Calculated properties

When ordered AlAs0.25P0.75 (space group P-43m, cubic) is calculated with GFN1-xTB (tight binding) (remark: without LO-TO splitting), the highest phonon wavenumber at q = 0 (without LO–TO splitting) is 380 cm-1. We ran PBEsol on Ni3Cu3Al2 (space group P-4m2, tetragonal) (under biaxial strain of -0.5% in the (110) plane) and found that its unit-cell edge length a is 3.652 Å, its c-axis length is 6.784 Å, its ρ_calc is 7.723 g/cm³, its mean distance to the closest neighbouring atom is 2.475 Å, its shortest center-to-vertex distance in the Ni coordination polyhedron is 2.458 Å and its longest Ni bond length in the first coordination shell is 2.594 Å. When Y3Si6N11 (space group P4bm, tetragonal) (under biaxial strain of -0.75% in the (110) plane) is calculated with PET-MAD-S 1.6 (machine-learned potential), the average volume per atom is 11.7 Å^3/atom. When ordered Hf0.4Ti0.6N (space group R-3m, rhombohedral) (under biaxial strain of +2% in the (0001) plane) is calculated with PBE+SOC, the N(E) within ~0.2 eV of EF is 0.393 states/eV per atom. We ran GFN1-xTB (tight binding) on 3R-WS2 (under biaxial strain of -1.2% in the (0001) plane) and found that its CBM effective mass is 0.78 m_0. When L12 YPt3 (space group Pm-3m, cubic) is calculated with r2SCAN, the min. optical phonon freq. at Γ (imag. as negative) is 118.4 cm-1. We ran r2SCAN on AgCu2In (space group F-43m, cubic) (at a pressure of 2 GPa) and found that its N(E) within ~0.2 eV of EF is 0.254 states/eV per atom and its mean Fermi speed is 13.45 10⁵ m/s. We ran PBE on Mg3SSeTe (space group P3m1) (-0.5% uniaxial strain along [11-20]) and found that its unit-cell edge length a is 4.279 Å, its c-axis length is 10.56 Å, its ρ_calc is 3.101 g/cm³, its mean distance to the closest neighbouring atom is 2.566 Å, its shortest center-to-vertex distance in the Te coordination polyhedron is 2.729 Å and its longest Te bond length in the first coordination shell is 2.804 Å. We ran PET-OMat-S (machine-learned potential) on TaWO5 (space group Amm2, orthorhombic) and found that its average volume per atom is 14.2 Å^3/atom. We ran optB88-vdW on NbMoN2 (space group P-6m2, hexagonal) and found that its N(E) within ~0.2 eV of EF is 0.406 states/eV per atom. When α-CdSO4 (-1.5% strain applied along the [001] axis) is calculated with PBE, the strain-induced change in total energy is 0.725 meV atom⁻¹ and the uniaxial normal stress (compression negative) is -0.860 GPa. When PtAu (space group P-6m2, hexagonal) (+0.5% strain applied along the [0001] axis) is calculated with MS2, the average volume per atom is 15.9 Å^3/atom.